Simulation summary

r2SCAN+rVV10 run on In₀.₄₆Ga₀.₂₈Zn₀.₂Zr₀.₀₆O₁.₄₃ glass (remark: a learned potential made the glass) finished: harmonic lattice specific heat C_V at 100 K = 0.188 J g⁻¹ K⁻¹, harmonic lattice specific heat C_V at 150 K = 0.272 J g⁻¹ K⁻¹, harmonic lattice specific heat C_V at 200 K = 0.336 J g⁻¹ K⁻¹, harmonic lattice specific heat C_V at 250 K = 0.383 J g⁻¹ K⁻¹, harmonic lattice specific heat C_V at 300 K = 0.416 J g⁻¹ K⁻¹, harmonic lattice specific heat C_V at 400 K = 0.459 J g⁻¹ K⁻¹
r2SCAN+rVV10 run on Si₀.₆₃Ge₀.₂₆Nb₀.₁₁O₂.₀₆ glass (remark: a learned potential made the glass) finished: harmonic lattice specific heat C_V at 500 K = 0.773 J g⁻¹ K⁻¹, harmonic lattice specific heat C_V at 600 K = 0.818 J g⁻¹ K⁻¹
r2SCAN+rVV10 run on Hf₀.₆₄Si₀.₂₂Zr₀.₁₄O₂ glass (remark: a learned potential made the glass) finished: harmonic lattice specific heat C_V at 100 K = 0.134 J g⁻¹ K⁻¹, harmonic lattice specific heat C_V at 150 K = 0.201 J g⁻¹ K⁻¹, harmonic lattice specific heat C_V at 200 K = 0.254 J g⁻¹ K⁻¹, harmonic lattice specific heat C_V at 250 K = 0.295 J g⁻¹ K⁻¹, harmonic lattice specific heat C_V at 300 K = 0.326 J g⁻¹ K⁻¹, harmonic lattice specific heat C_V at 400 K = 0.368 J g⁻¹ K⁻¹
r2SCAN+rVV10 run on Si–N glass (95 at.% Si and 5 at.% N, 2.297 g/cm3) (remark: a learned potential made the glass) finished: harmonic lattice specific heat C_V at 100 K = 0.290 J g⁻¹ K⁻¹, harmonic lattice specific heat C_V at 150 K = 0.459 J g⁻¹ K⁻¹, harmonic lattice specific heat C_V at 200 K = 0.583 J g⁻¹ K⁻¹, harmonic lattice specific heat C_V at 250 K = 0.668 J g⁻¹ K⁻¹, harmonic lattice specific heat C_V at 300 K = 0.726 J g⁻¹ K⁻¹, harmonic lattice specific heat C_V at 400 K = 0.796 J g⁻¹ K⁻¹
r2SCAN+rVV10 run on Sb₀.₃₈S₀.₆₂ glass (remark: a learned potential made the glass) finished: harmonic lattice specific heat C_V at 100 K = 0.230 J g⁻¹ K⁻¹, harmonic lattice specific heat C_V at 150 K = 0.288 J g⁻¹ K⁻¹, harmonic lattice specific heat C_V at 200 K = 0.320 J g⁻¹ K⁻¹, harmonic lattice specific heat C_V at 250 K = 0.338 J g⁻¹ K⁻¹, harmonic lattice specific heat C_V at 300 K = 0.349 J g⁻¹ K⁻¹, harmonic lattice specific heat C_V at 400 K = 0.360 J g⁻¹ K⁻¹
r2SCAN meta-GGA run on glassy Zr₀.₇₃Co₀.₂₇ (remark: a learned potential made the glass) finished: harmonic lattice specific heat C_V at 100 K = 0.216 J g⁻¹ K⁻¹, harmonic lattice specific heat C_V at 150 K = 0.257 J g⁻¹ K⁻¹, harmonic lattice specific heat C_V at 200 K = 0.275 J g⁻¹ K⁻¹, harmonic lattice specific heat C_V at 250 K = 0.284 J g⁻¹ K⁻¹, harmonic lattice specific heat C_V at 300 K = 0.289 J g⁻¹ K⁻¹, harmonic lattice specific heat C_V at 400 K = 0.294 J g⁻¹ K⁻¹
r2SCAN meta-GGA run on amorphous Fe72B20Ta8 (remark: a learned potential made the glass) finished: harmonic lattice specific heat C_V at 500 K = 0.414 J g⁻¹ K⁻¹, harmonic lattice specific heat C_V at 600 K = 0.421 J g⁻¹ K⁻¹
r2SCAN+rVV10 run on Al₀.₇₄Hf₀.₂₆O₁.₆₃ glass (remark: a learned potential made the glass) finished: harmonic lattice specific heat C_V at 100 K = 0.156 J g⁻¹ K⁻¹, harmonic lattice specific heat C_V at 150 K = 0.259 J g⁻¹ K⁻¹, harmonic lattice specific heat C_V at 200 K = 0.349 J g⁻¹ K⁻¹, harmonic lattice specific heat C_V at 250 K = 0.422 J g⁻¹ K⁻¹, harmonic lattice specific heat C_V at 300 K = 0.479 J g⁻¹ K⁻¹, harmonic lattice specific heat C_V at 400 K = 0.556 J g⁻¹ K⁻¹
r2SCAN meta-GGA run on amorphous W50B40Si10 (remark: a learned potential made the glass) finished: harmonic lattice specific heat C_V at 500 K = 0.228 J g⁻¹ K⁻¹, harmonic lattice specific heat C_V at 600 K = 0.234 J g⁻¹ K⁻¹
r2SCAN+rVV10 run on La₀.₃₅Sc₀.₂₆Ti₀.₂₃Zr₀.₁₆O₁.₆₉ glass (remark: a learned potential made the glass) finished: harmonic lattice specific heat C_V at 500 K = 0.538 J g⁻¹ K⁻¹, harmonic lattice specific heat C_V at 600 K = 0.554 J g⁻¹ K⁻¹
r2SCAN+rVV10 run on Sb₀.₂₁Se₀.₇₉ glass (remark: a learned potential made the glass) finished: harmonic lattice specific heat C_V at 100 K = 0.214 J g⁻¹ K⁻¹, harmonic lattice specific heat C_V at 150 K = 0.246 J g⁻¹ K⁻¹, harmonic lattice specific heat C_V at 200 K = 0.261 J g⁻¹ K⁻¹, harmonic lattice specific heat C_V at 250 K = 0.268 J g⁻¹ K⁻¹, harmonic lattice specific heat C_V at 300 K = 0.273 J g⁻¹ K⁻¹, harmonic lattice specific heat C_V at 400 K = 0.277 J g⁻¹ K⁻¹
r2SCAN+rVV10 run on amorphous Hf56Ta27Al17 oxide (remark: a learned potential made the glass) finished: harmonic lattice specific heat C_V at 100 K = 0.122 J g⁻¹ K⁻¹, harmonic lattice specific heat C_V at 150 K = 0.183 J g⁻¹ K⁻¹, harmonic lattice specific heat C_V at 200 K = 0.232 J g⁻¹ K⁻¹, harmonic lattice specific heat C_V at 250 K = 0.270 J g⁻¹ K⁻¹, harmonic lattice specific heat C_V at 300 K = 0.299 J g⁻¹ K⁻¹, harmonic lattice specific heat C_V at 400 K = 0.336 J g⁻¹ K⁻¹
r2SCAN meta-GGA run on glassy Co₀.₆₄B₀.₂₇P₀.₀₉ (remark: a learned potential made the glass) finished: harmonic lattice specific heat C_V at 500 K = 0.532 J g⁻¹ K⁻¹, harmonic lattice specific heat C_V at 600 K = 0.544 J g⁻¹ K⁻¹
r2SCAN meta-GGA run on amorphous Co42Fe39B10P9 (remark: a learned potential made the glass) finished: harmonic lattice specific heat C_V at 100 K = 0.237 J g⁻¹ K⁻¹, harmonic lattice specific heat C_V at 150 K = 0.331 J g⁻¹ K⁻¹, harmonic lattice specific heat C_V at 200 K = 0.385 J g⁻¹ K⁻¹, harmonic lattice specific heat C_V at 250 K = 0.418 J g⁻¹ K⁻¹, harmonic lattice specific heat C_V at 300 K = 0.438 J g⁻¹ K⁻¹, harmonic lattice specific heat C_V at 400 K = 0.462 J g⁻¹ K⁻¹
r2SCAN+rVV10 run on amorphous C60B30H10 at 1.807 g/cm³ (remark: a learned potential made the glass) finished: harmonic lattice specific heat C_V at 500 K = 1.51 J g⁻¹ K⁻¹, harmonic lattice specific heat C_V at 600 K = 1.69 J g⁻¹ K⁻¹
r2SCAN+rVV10 run on Hf₀.₅₆Zr₀.₂La₀.₁₉Y₀.₀₅O₁.₈₈ glass (remark: a learned potential made the glass) finished: harmonic lattice specific heat C_V at 100 K = 0.136 J g⁻¹ K⁻¹, harmonic lattice specific heat C_V at 150 K = 0.201 J g⁻¹ K⁻¹, harmonic lattice specific heat C_V at 200 K = 0.250 J g⁻¹ K⁻¹, harmonic lattice specific heat C_V at 250 K = 0.286 J g⁻¹ K⁻¹, harmonic lattice specific heat C_V at 300 K = 0.312 J g⁻¹ K⁻¹, harmonic lattice specific heat C_V at 400 K = 0.344 J g⁻¹ K⁻¹